Simulation summary

Crystal & Symmetry & System & Theory & Remark & Result \\
\hline
hydroxylated (0001) slab of hexagonal La2O3 (OH coverage: 10.0 nm⁻²) & - & C atom (in CH3O3S; bonded to 3 H and S) of the adsorbed product of the step OH* + MeSO3H → O3SMe* + H2O, coverage 0.83 × 10¹⁴ cm⁻² & r2SCAN ΔSCF on r2SCAN+rVV10 geometries & its lab check passed, but had no case like this; one of several forms of this termination; the surface is metastable, as it has a lower form; the product may have lower forms; a little less sure, as it converged slowly & C 1s XPS peak position on a binding-energy scale zeroed at the adsorbate-free surface's vacuum level and calibrated with one measured line 290.23 eV \\
reaction Cr(OH)2(g) + e⁻ → Cr(OH)(g) + OH⁺(g) + 2e⁻ & - & - & B2GP-PLYP-D3(BJ)//ωB97X-D3(BJ) & not checked against measurements & thermodynamic threshold (T = 0 K) 17.11 eV \\
Si2W & I4/mmm, No. 139 & B hopping between interstitial positions & PBEsol on rescaled r2SCAN geometries & not checked against measurements & activation barrier for 3D migration neglecting zero-point vibrational energy 2.25 eV; energy barrier to diffusion in 3D with zero-point vibrational energy from r2SCAN 2.22 eV \\
gaseous InMe(OH) & - & name: hydroxo(methyl)indium & binary-encounter-Bethe (BEB) theory on Hartree-Fock orbitals with an ωB97M-V threshold & not checked against measurements & total electron impact ionisation cross-section at 50 eV 8.29 Å²; total electron impact ionisation cross-section at 70 eV 8.91 Å²; total electron impact ionisation cross-section at 100 eV 8.83 Å²; total electron impact ionisation cross-section at 200 eV 7.32 Å²; total electron impact ionisation cross-section at 500 eV 4.52 Å²; total electron impact ionisation cross-section at 1000 eV 2.81 Å² \\
amorphous InGaZnO4 (cooled at 270 K/ps) & - & O atom (bonded to 1 In and 2 Ga; 3.18 Å from the defect) at an O vacancy holding one H (charge +1; as H on metal; the missing O was bonded to 1 In, 1 Ga and 1 Zn; nearest metals Ga at 2.0 Å, In at 2.1 Å, Zn at 2.7 Å, In at 3.1 Å and Ga at 3.4 Å) & r2SCAN & such values missed their lab check; a learned potential made the glass & C_Q (e²qQ/h) of ¹⁷O 5.62 MHz; asymmetry parameter of the nuclear quadrupole interaction 0.45 \\
[Zn(C5H8NO2)(H2O)4]⁺ cation in water & - & octahedral, singlet, ligand bound by 1 amine N and 1 carboxyl O; ligand, in any protonation state: L-prolinate & B3LYP-D4/C-PCM with 12 explicit outer waters & - & Zn–O(ligand carboxyl) bond distance (mean) 2.109 Å; average Zn–N(amine) bond length 2.139 Å; mean zinc–oxygen distance for inner-sphere water ligands 2.160 Å; nHB donated to outer-shell waters 9; number of H-bonds accepted by the solute from the outer waters 5 \\
CHCCH* → CHC* + CH* on Mo(321) & - & - & harmonic transition-state theory on r2SCAN+rVV10//rev-vdW-DF2 & the same calculation in rev-vdW-DF2 missed its lab check on barriers & log10 of the forward rate constant in s⁻¹ at 200 °C 6.0; log10 of the forward rate constant in s⁻¹ at 300 °C 7.4; log10 of the forward rate constant in s⁻¹ at 400 °C 8.3; log₁₀(k_−1/s⁻¹), reverse step, per site with θ = 1 for each reacting adsorbate, T = 300 °C 1.7 \\
(101) surface of α-cristobalite SiO2 with 4.9 Q³ silanols/nm² & - & band of the antisymmetric deformation of SiH3 bonded to O (2 modes per cell) at the reacting site after the step Hf-O-H* + SiH3(NiPr2) → Hf-O-SiH3* + HNiPr2 (earlier: HfCl4 binds at O-H and loses Cl as HCl, then H2O replaces the grafted group's Cl with OH, releasing HCl (three times)), cell area 1.6 nm² & PBEsol & such values missed their lab check in r2SCAN+rVV10; the product may have lower forms & harmonic band position averaged over modes with intensities as weights 908 cm^-1 \\